DFT results

r²SCAN+rVV10 gives C$_{16}$H$_{17}$NO$_2$ (P$\bar{1}$) a hole mass 20° off [011] of 20 m₀ and a hole mass 16° off [01$\bar{1}$] of 41 m₀.

r²SCAN gives ILi$_4$N (Pbcm) a c-axis hole effective mass of 2.3 m₀, a hole eff. mass (b direction) of 3.0 m₀ and a hole effective mass along [100] of 44 m₀.

r²SCAN gives IrLi$_4$O$_5$ (P$\bar{1}$) an effective mass of holes at 13° to the ac-plane normal of 7.0 m₀, a m$_h$ at 7° to [001] of 15 m₀ and a hole effective mass at 6° from the normal to the bc plane of 16 m₀.

r²SCAN+U gives F$_4$KMo (P$\bar{1}$) an effective mass of holes in the [110] direction of 2.0 m₀.

r²SCAN gives AgAlMo2O8 (C2/c) a hole mass 15° off [101] of 6.3 m₀, a hole eff. mass (b direction) of 13 m₀ and a hole mass 4° off [10$\bar{1}$] of 18 m₀.

r²SCAN gives BiO$_6$RuSr$_2$ (C2/m) a m$_h$ at 11° to [001] of 0.31 m₀, a hole eff. mass (b direction) of 0.78 m₀ and a hole effective mass at 11° from the normal to the bc plane of 0.97 m₀.

r²SCAN predicts that GaAl3N4 (Pm) has a valence-band hole effective mass at an angle of 3° to a of 1.4 m₀, a hole eff. mass (b direction) of 1.7 m₀ and a hole effective mass at 3° from the normal to the ab plane of 3.2 m₀.

r²SCAN gives Ba$_2$La$_2$O$_5$ (Pnma) a c-axis hole effective mass of 0.82 m₀ and a hole effective mass along [100] of 0.84 m₀.

r²SCAN gives LiBa2B5O10 (P21/m) a hole eff. mass (b direction) of 3.3 m₀, a valence-band hole effective mass at an angle of 5° to a of 4.5 m₀ and a hole effective mass at 5° from the normal to the ab plane of 16 m₀.

r²SCAN+rVV10 predicts that GeOS$_2$Tl$_2$ (P$\bar{1}$) has a hole effective mass at 3° from the normal to the bc plane of 0.77 m₀, a hole mass 5° off [011] of 1.2 m₀ and an effective mass of holes in the [01$\bar{1}$] direction of 1.9 m₀.

r²SCAN+rVV10 gives Sr$_3$As$_2$ (strontium arsenide) (P$\bar{3}$m1) a m$_h$* (ab plane) of 1.7 m₀ and a c-axis hole effective mass of 0.19 m₀.

r²SCAN predicts that Ca2CdO2Cl2 (C2/m) has a valence-band hole effective mass at an angle of 7° to a of 1.9 m₀, a hole eff. mass (b direction) of 4.0 m₀ and a hole effective mass at 7° from the normal to the ab plane of 5.6 m₀.

r²SCAN+rVV10 gives F$_4$O$_2$Zn$_2$ (Cm) a hole effective mass along [100] of 4.1 m₀ and a hole eff. mass (b direction) of 12 m₀.

r²SCAN gives KNaRuF6 (P-31c) a m$_h$* (ab plane) of 44 m₀.

r²SCAN predicts that Ba$_7$O$_{15}$Ta$_3$ (P1) has a hole effective mass along [100] of 5.5 m₀, a hole mass 22° off [01$\bar{1}$] of 26 m₀ and a hole mass 22° off [1$\bar{1}$$\bar{1}$] of 48 m₀.

r²SCAN+rVV10 predicts that Rb2MnSc2Se6 (C2/m) has a hole eff. mass (b direction) of 0.36 m₀, a hole effective mass along [100] of 0.42 m₀ and a m$_h$* (⊥ ab plane) of 17 m₀.